First-principles data

compound & space group & case & method & result & lab value \\
\hline
Cr$_3$Fe$_4$O$_{12}$Y & C2/m & - & PBE+U & volume 11 Å³ per atom & - \\
ZnTe & P63mc & started as P63mc (form 2) & AM05 & calculated E$_{gap}$ 1.5 eV & ZnTe (F-43m): band gap = 2.3 eV (bulk) \\